Calculated properties

Crystal & Space group & System & Theory & Remark & Result \\
\hline
orthorhombic Cl$_3$FRb$_2$V (1 0 0) surface & Immm & 4.2 Å slab & HISS & not the ground state & calculated energy band gap 4.23 eV \\
rhombohedral HgMnTe$_2$ (11$\bar{2}$0) surface & R$\bar{3}$m & 3.8 Å slab & r2SCAN & - & ionization potential (IP) 5.18 eV \\
Nb6Fe7 & R-3m & Hf substituting for Nb (8-fold site), 16.7% Hf & r2SCAN & - & DOS within ~0.4 eV of E$_F$ 0.839 states/eV per atom; degree of spin polarisation around E$_F$ 12.59 %; total magnetic moment per cell 14.88 μ_B; highest spin moment of any atom 2.739 μ_B \\
monoclinic Al$_2$Ga$_2$Sr$_3$ & C2/m & Tl$_{Al}$, site fraction 1/8 & r2SCAN & - & lattice parameter a 12.11 angstrom; lattice constant b 4.469 angstrom; lattice parameter c 8.644 angstrom; ⟨d⟩ from the doped site to its 3 NNs 2.728 angstrom; relative variation of the volume per atom 0.915 % \\
tetragonal Co$_4$Hf$_5$Pd (1 0 1) surface & P4/mmm & 9.2 Å slab & r2SCAN+rVV10 & - & work function 4.04 eV \\
rhombohedral Au$_2$PtSc$_4$Zn & R$\bar{3}$m & - & PBEsol & without LO-TO splitting & maximum zone-center phonon frequency (no LO-TO splitting) 238 cm-1 \\
Ti3AlO & Cmcm & - & SevenNet-l3i5 (machine-learned potential) & - & min. optical phonon freq. at Γ (imag. as negative) 105.1 cm-1 \\
tetragonal CdGeHgSe$_4$ & I$\bar{4}$ & neutral Cd$_{Hg}$, 35-atom simulation cell, with respect to the elemental phases & PET-OMat-S (machine-learned potential) & - & E$_f$ -0.82 eV \\